DFT results

1. clean Si(001)-(2×1) surface, reaction PH2C(CH3)3(g) → PHC(CH3)3* + H* (dissociative adsorption) at neighbouring atoms of two dimers in one row (bare Si and bare Si), A = 2.36 nm² per surface cell: transition-state theory on HSE06-D3(BJ)//r2SCAN+rVV10 (remark: r2SCAN+rVV10 missed its lab check on barriers; the path was followed in a higher electronic state) log10 of the rate constant of crossing the barrier in s⁻¹ (from the adsorbed state, 400 °C) 8.6, log10 of the rate constant of crossing the barrier in s⁻¹ (from the adsorbed state, 600 °C) 9.6, log10 of the rate constant of crossing the barrier in s⁻¹ (from the adsorbed state, 800 °C) 10.3, log10 of the rate constant of crossing the barrier in s⁻¹ (from the adsorbed state, 1000 °C) 10.7